Calculated properties

According to r2SCAN+rVV10, CsCdAsS3 in P21/c has an elastic constant (C46) of -0.6 GPa.